Calculated properties

Calculations on a free-standing (001) film of 6 cation layers cut from tetragonal (P42/nmc) Hf0.5Zr0.5O2 (indexed on a 3.6 × 3.6 × 5.2 Å cell, Hf and Zr in alternate planes, with 2 × (O replaced by NH) on each face per 26 Å² cell) with r2SCAN+rVV10 (remark: not checked against measurements; it may have no barrier to the lower form; only metastable) yield a surface energy (mean of both faces, relative to the crystal and free NH3 and H2O at 0 K) of 3.12 J/m², an energy relative to the bulk monoclinic (P21/c) phase and free NH3 and H2O at 0 K of 926.2 meV per cation, an energy change from the bare film (per O replaced by NH, taking up NH3 and giving off H2O, negative if favorable) of 1.133 eV and an energy above the lowest structure found for this film of 17 meV per cation.

With PBEsol on r2SCAN+rVV10 geometries, we obtain for a free-standing (-111) film of 8 cation layers cut from monoclinic (P21/c) HfO2 (bare) (remark: not checked against measurements) a surface energy (mean of both faces) of 1.18 J/m², an energy relative to the bulk monoclinic (P21/c) phase of 199.9 meV per cation and a magnitude of the difference between its faces' vacuum levels of 0.00 eV.

With r2SCAN+rVV10, we obtain for a vacuum-separated ZrO2 (110) slab containing 8 cation planes and constructed from the non-centrosymmetric orthorhombic structure (space group Pca2_1) (polar axis ∥ c, 3 O_ads (peroxide)/37 Å² on each face) (remark: not checked against measurements) a surface energy (mean of both faces, relative to the crystal and free O2 at 0 K) of 2.33 J/m², an energy relative to the bulk monoclinic (P21/c) phase and free O2 at 0 K of 711.7 meV per cation, an energy of the crystal that it was cut from relative to the bulk monoclinic (P21/c) phase of 34.8 meV per cation, an energy change from the bare film (per O added as a peroxide, taking up O2, negative if favorable) of 0.347 eV, a magnitude of the difference between its faces' vacuum levels of 0.00 eV and a change in ionisation energy from the bare film (from the bulk band edge, mean of both faces) of 1.98 eV.